Within transition-state theory with Eckart tunneling on ωB97M-V//ωB97X-D3(BJ), the gas-phase ligand exchange ZnCl2 + SiH2Cl2 → ZnHCl + SiHCl3 (remark: not checked against measurements) is found to have a log10 of the rate constant in cm³ molecule⁻¹ s⁻¹ (100 °C, high-pressure limit) of -26.3, a log10 of the rate constant in cm³ molecule⁻¹ s⁻¹ (200 °C, high-pressure limit) of -23.7, a log10 of the rate constant in cm³ molecule⁻¹ s⁻¹ (300 °C, high-pressure limit) of -22.0 and a log10 of the rate constant in cm³ molecule⁻¹ s⁻¹ (400 °C, high-pressure limit) of -20.7.

Within r²SCAN + Boltzmann transport, Si-terminated PtSi(100) surface, MnP structure type, atomically flat and clean (termination whose next layer down is (Si) at a depth of 0.81 Å, minimal surface unit cell) (remark: this method missed its lab check on pure metals) is found to have a diffuseness 1 - p of electron scattering (share of drift momentum lost, 0 if specular) of 0.236, an added resistivity times thickness per surface of a thick film (averaged over current directions) of 7.31 μΩ cm nm, an added resistivity times thickness per surface of a thick film (current along [010]) of 11.35 μΩ cm nm, an added resistivity times thickness per surface of a thick film (current along [001]) of 3.17 μΩ cm nm, a diffuseness 1 - p of electron scattering (share of drift momentum lost, 0 if specular) (before relaxation) of 0.269 and an added resistivity times thickness per surface of a thick film (if it were fully diffuse) of 31.04 μΩ cm nm.

Within PBEsol, SrCeO3 in its perovskite form (Pnma, fully optimized at zero pressure) (remark: not checked against measurements) is found to have a lowest zone-center optical phonon (20-atom cell, no LO-TO splitting) of 72 cm-1 and a highest zone-center optical phonon (20-atom cell, no LO-TO splitting) of 646 cm-1.

Within r²SCAN with a full core hole, an O atom (neighbours Ga at 1.85 Å (which has 4 O), In at 2.07 Å (4 O), In at 2.16 Å (5 O); 2.84 Å from the defect) at an O vacancy (charge +2; the missing O was bonded to 1 In, 1 Ga and 1 Zn; nearest metals Ga at 1.8 Å, Zn at 1.8 Å, In at 2.2 Å, Zn at 2.8 Å and Zn at 3.3 Å) in amorphous InGaZnO4 of low density (5.53 g/cm³) (1 eV broadening, energy scale calibrated to ZnO's measured peak) (remark: not checked against measurements; a learned potential made the glass) is found to have a peak cross-section of the O K-edge absorption (1st of 4 peaks) of 0.86 Mb, a peak cross-section of the O K-edge absorption (2nd of 4 peaks) of 0.87 Mb, a peak cross-section of the O K-edge absorption (3rd of 4 peaks) of 0.51 Mb and a peak cross-section of the O K-edge absorption (4th of 4 peaks) of 0.44 Mb.

ZrO2 (polar orthorhombic, No. 29) doped with Gd and Ta on 6.25% and 6.25% of the cation sites respectively (zero stress, one Zr28Gd2Ta2O64 special quasirandom structure (SQS)) was studied in r²SCAN+rVV10, where its volume per cation site equals 34.13 Å³ and its mean polar displacement of the anions from their fluorite sites equals 0.287 Å.

Within harmonic transition-state theory on r²SCAN+rVV10//rev-vdW-DF2, H transfer from adsorbed Hacac to the Cu(111) surface to form adsorbed acetylacetonate (Hacac: acetylacetone (enol), acac: acetylacetonate) (remark: the same calculation in rev-vdW-DF2 missed its lab check on barriers) is found to have a log10 of the forward rate constant in s⁻¹ (200 °C) of 4.9, a log10 of the forward rate constant in s⁻¹ (300 °C) of 6.3, a log10 of the forward rate constant in s⁻¹ (400 °C) of 7.2, a log10 of the backward rate constant in s⁻¹ (300 °C, per site at unit coverages) of 3.6 and a log10 of the reaction probability per collision from the gas (300 °C) of -3.4.

Within rev-vdW-DF2, adsorbed Mo(CO)6 on β-phase Mo2N(001) with a mixed Mo–N termination (remark: this method missed its lab check on binding energies) is found to have a harmonic free energy of adsorption at 10 Pa (200 °C) of -2.02 eV, a harmonic free energy of adsorption at 10 Pa (300 °C) of -1.70 eV and a harmonic free energy of adsorption at 10 Pa (400 °C) of -1.38 eV.

Within r²SCAN+rVV10, Ba-substituted perovskite SrTiO3 (6 Ba on Sr sites per 8 formula units) (single stress-free SQS cell, Cm) (remark: not checked against measurements) is found to have a mean bond length of Ba of 2.822 Å, a shortest bond of Ba of 2.755 Å, an effective coordination number of Ba of 11.9, a largest displacement of Ba from its ideal site of 0.09 Å, a mean bond length of Sr of 2.767 Å and a shortest bond of Sr of 2.677 Å.

Within RPBE//rev-vdW-DF2, SiF2CH3(ads) → CH3(ads) + SiF2(ads) on C49-TiSi2(021) (Si termination, a < c < b) (remark: not checked against measurements) is found to have a reaction energy (each species adsorbed separately) of -0.04 eV.

gaseous Si(NH3) (name: amminesilicon) was studied in ωB97M-V//ωB97X-D3(BJ) (remark: not checked against measurements), where its vertical ionization energy equals 6.33 eV, its adiabatic ionization energy equals 6.27 eV, its adiabatic electron affinity (the anion is in loosely held pieces) equals 0.57 eV and its anion vertical detachment energy (the anion is in loosely held pieces) equals 1.48 eV.

Within r²SCAN-D4//ωB97X-D3(BJ), dissociative electron capture by gaseous NHBr2 to give NHBr + Br⁻ (remark: not checked against measurements) is found to have a thermochemical threshold energy at 0 K of -1.79 eV.

A Cl atom (bonded to Ti of the surface) of reacted SiH2Cl2 (split into ClH2Si (on Ti) and Cl (on Ti)) on bare TiN(100) (coverage 0.86 per nm²) was studied in RPBE ΔSCF on r²SCAN+rVV10 geometries (remark: its lab check passed, but had no case like this; other products may be lower), where its core-level Cl 2p3/2 binding energy (from the Fermi level, calibrated to one measured line) equals 197.98 eV.

Within HSE06, interstitial H near the interface of Al2O3 on As-terminated In0.5Ga0.5As(001) (1.6 Å into the In0.5Ga0.5As from interface 2, the lower As-terminated (001) face of In0.5Ga0.5As against Al2O3, bonded to 1 As at charge +1, bonded to 1 As at charge -1, Fermi level at the VBM of In0.5Ga0.5As, against H2 molecules) (remark: one site in one model; not checked against measurements) is found to have a formation energy (charge +1) of -0.25 eV and a formation energy (charge 0) of 0.39 eV.

the reaction AlH2(OSiH3)(g) + e⁻ → AlH2⁺(g) + SiH3O⁻(g) + e⁻ was studied in B2GP-PLYP-D3(BJ)//ωB97X-D3(BJ) (remark: not checked against measurements), where its thermochemical threshold energy at 0 K equals 9.74 eV.

ZrO2:Ca (Pca2₁, 3.12% cation-site substitution, 1.56% of O sites vacant for charge balance) (εxx = εyy = 0% referred to the polar phase's (001) plane, this phase's own lowest-energy orientation, one SQS realization, Zr31CaO63) was studied in r²SCAN+rVV10 (remark: not checked against measurements), where its calculated band gap (counting any defect levels) equals 3.88 eV.

A freestanding 0.84-nm-thick (10-10)-oriented thin film of hexagonal MoP (P-6m2, No. 187) (6 atomic layers thick, inequivalent surfaces, P termination on top, current in the [0001] direction at 300 K) was studied in RPBE on rescaled r²SCAN geometries (remark: not checked against measurements), where its ballistic conductance per width (Fermi level shifted by -0.2 eV) equals 8.24 G₀/nm, its ballistic conductance per width (Fermi level shifted by -0.1 eV) equals 9.50 G₀/nm, its ballistic conductance per width (Fermi level shifted by +0.1 eV) equals 6.90 G₀/nm and its ballistic conductance per width (Fermi level shifted by +0.2 eV) equals 5.55 G₀/nm.